1. HfO₂ [Pca2₁], substitutional titanium impurity at the hafnium site, charge +2, spin 1, about C1 symmetry, nucleus: Hf with 7 O at 2.10 to 2.22 Å, 3.26 Å from the atom with the most spin: HSE06 (remark: hardly checked against measurements for such a metal; a lower, rearranged state exists; the electron may be partly the host's own; the isotropic part lacks core polarization) principal component of A(¹⁷⁷Hf) with the smallest absolute value -6.78 MHz, principal component of A(¹⁷⁷Hf) with the second-largest magnitude -7.00 MHz, largest-magnitude principal value of the ¹⁷⁷Hf hyperfine tensor -7.71 MHz